Compound  Symmetry  System  Theory  Remark  E_form [eV]
SnGe8Si3  Cm  neutral Si vacancy (next to 3 Ge and 1 Si), 24-atom cell, from the pure elements  r²SCAN+SOC  doubtful: it includes the strain energy of another functional's geometry  1.8
triclinic Hf3Ta2NbC6  #2  neutral carbon-site vacancy (next to 3 Hf, 2 Nb and 1 Ta), 24-atom cell, μ_i = μ_i(pure element)  r²SCAN+rVV10  -  1.4
orthorhombic Ru3GaAl2  #65  neutral gallium-site vacancy, 24-atom cell, μ_i = μ_i(pure element)  DFT-r2SCAN  -  3.8
tetragonal TaNb14Rh  #123  neutral niobium-site vacancy (site 3 of 5), 32-atom cell, μ_i = μ_i(pure element)  DFT-PBEsol  -  3.2
trigonal Cd2HgZn3S6  #156  neutral lithium interstitial, 36-atom cell, μ_i = μ_i(pure element)  DFT-PBEsol  doubtful  -0.1
hexagonal Y6Ga2Al  #189  neutral yttrium-site vacancy (12-fold site), 27-atom cell, μ_i = μ_i(pure element)  DFT-HSE06  doubtful: it includes the strain energy of another functional's geometry  1.6
Mg4IrRh3  R-3m  neutral Ir-on-Mg antisite (next to 3 Ir and 5 Rh), 32-atom cell, from the pure elements  PET-OMat-S (machine-learned potential)  -  0.3
orthorhombic TiCo6Al5  #65  neutral antisite aluminum on the cobalt sublattice (next to 7 Al and 1 Ti), 36-atom cell, μ_i = μ_i(pure element)  DFT-HSE06  doubtful: it includes the strain energy of another functional's geometry  -2.2
monoclinic Cu2ZnO4  #15  neutral antisite copper on the zinc sublattice, 28-atom cell, μ_i = μ_i(pure element)  PET-OMat-S (machine-learned potential)  -  1.8
PtNi2CuAl4  Pmmm  neutral Cu-on-Al antisite, 32-atom cell, from the pure elements  r²SCAN+rVV10  -  0.9
monoclinic Cd4SSe3  #6  neutral interstitial cadmium, 32-atom cell, μ_i = μ_i(pure element)  mBEEF  doubtful: it includes the strain energy of another functional's geometry  2.4
rhombohedral Sc2ZnO4  #160  neutral scandium-site vacancy (6-fold site), 28-atom cell, μ_i = μ_i(pure element)  DFT-PBEsol  -  13.0